First-principles data

NaI3O8 (space group P-4, no. 81); DFT (r2SCAN); net magnetization: 0.00 μ_B/atom
namansilite (MnNaSi2O6); r2SCAN+U; net magnetization: 0.40 μ_B/atom
manganese palladium boride Mn2PdB (space group Cmcm, no. 63); DFT (r2SCAN); net magnetization: 0.00 μ_B/atom
sodium magnesium fluoride Na2Mg3F8 (space group R-3m, no. 166); DFT (r2SCAN); net magnetization: 0.00 μ_B/atom
Ge4SeS3 (space group P-1, no. 2); DFT (r2SCAN); net magnetization: 0.00 μ_B/atom
nickel vanadium oxide NiVO4 (space group C2/c, no. 15); hybrid DFT (HSE06); net magnetization: 0.00 μ_B/atom
copper niobium fluoride CuNbF6 (space group R-3, no. 148); r2SCAN+rVV10; net magnetization: 0.00 μ_B/atom
Ce-Ru-Sn compound Ce2Ru2Sn (space group Cmmm, no. 65); DFT (r2SCAN); net magnetization: 0.00 μ_B/atom
NaMn3V4O12 (space group Im-3); DFT (r2SCAN); net magnetization: 0.90 μ_B/atom
strontium calcium hydride SrCaH4 (space group P21/m, no. 11); DFT (r2SCAN); net magnetization: 0.00 μ_B/atom
HfMn2Ga5 (space group I4/mmm); DFT (r2SCAN) (remark: the magnetic order is undecided); net magnetization: 0.76 μ_B/atom
Mg2Te3O8 (space group C2/c, no. 15); DFT (r2SCAN); net magnetization: 0.00 μ_B/atom
calcium copper phosphide Ca2Cu6P5 (space group I4/mmm, no. 139); DFT (r2SCAN); net magnetization: 0.00 μ_B/atom
β-HBO2; r2SCAN+rVV10; net magnetization: 0.00 μ_B/atom
Ca3K2Si3O10 (space group P-1, no. 2); hybrid DFT (HSE06); net magnetization: 0.00 μ_B/atom
lanthanum ruthenium silicide LaRu2Si2 (space group I4/mmm, no. 139); DFT (r2SCAN); net magnetization: 0.00 μ_B/atom
cesium cobalt palladium sulfide Cs2CoPd2S4 (space group Fmmm, no. 69); hybrid DFT (HSE06) (remark: the magnetic order is undecided); net magnetization: 0.00 μ_B/atom
B2 RuTi (space group Pm-3m, no. 221); DFT (r2SCAN); net magnetization: 0.00 μ_B/atom
CoC6H2O4N2·4H2O (space group P-1); r2SCAN+rVV10; net magnetization: 0.00 μ_B/atom
PbCuAsO4 (space group P-1); r2SCAN+U; net magnetization: 0.00 μ_B/atom
Co2Sn3S3 (space group R-3); DFT (r2SCAN); net magnetization: 0.00 μ_B/atom
wurtzite-derived Zn2PN3; r2SCAN+rVV10; net magnetization: 0.00 μ_B/atom
indium zirconium telluride In2Zr3Te6 (space group C2/m, no. 12); r2SCAN+rVV10; net magnetization: 0.00 μ_B/atom
InAsTe3 (space group R3m, no. 160); r2SCAN+rVV10; net magnetization: 0.00 μ_B/atom